Compound  Space group  Functional  Remark  Excess enthalpy over a mechanical mixture of Fm-3m CsTlF3 and Fm-3m CsInF3 [meV atom⁻¹]
Cs2TlInF6  Fm-3m, #225  PET-MAD-S 1.6 (machine-learned potential)  doubtful: the cell and its end members may not have kept one structure  -181.4